Calculated properties

At the HISS level, the neutral point defect V(In) (11-fold site) in HfCoIn5 intermetallic in #123 (calculated in a cell of 28 atoms) shows a DOS within ~0.4 eV of E_F of 0.307 states/eV per atom.

According to HISS, Zr4NS in #109 has a DOS within ~0.4 eV of E_F of 0.403 states/eV per atom.

According to GGA-PBEsol, TiCo2P2 (titanium cobalt phosphide) in #139 (remark: doubtful: it relaxed to a cell whose proportions differ from the given one's by over 8%) has a DOS within ~0.4 eV of E_F of 0.708 states/eV per atom, a spin polarisation near the Fermi level of 7.38 % and a max. atomic spin moment m_s of 0.368 μ_B.

At the rev-vdW-DF2 level, a neutral Rh vacancy in La4Rh in I41/amd (30-atom cell) shows a DOS within ~0.4 eV of E_F of 1.286 states/eV per atom.

At the LDA level, TiCl2I in #63 (remark: doubtful: the cell's symmetry or starting geometry may have kept it from a lower structure) shows a DOS within ~0.4 eV of E_F of 1.188 states/eV per atom, a spin polarisation near the Fermi level of 11.86 % and a max. atomic spin moment m_s of 0.119 μ_B.

According to r²SCAN, the point defect Nb(Pt) in L12 Ni3Pt in #221 (1 of 8 replaced) has a DOS within ~0.4 eV of E_F of 1.111 states/eV per atom, a spin polarisation near the Fermi level of -61.20 %, a net spin magnetisation per cell of 18.12 μ_B and a max. atomic spin moment m_s of 0.815 μ_B.

According to r²SCAN, BaHfAs2 (barium hafnium arsenide) in #166 has a DOS within ~0.4 eV of E_F of 0.148 states/eV per atom.

According to HSE06, the point defect Bi(Te) (site 1 of 6) in Mo3TiS2Te6 in #156 (1 of 24 replaced) has a DOS within ~0.4 eV of E_F of 0.180 states/eV per atom.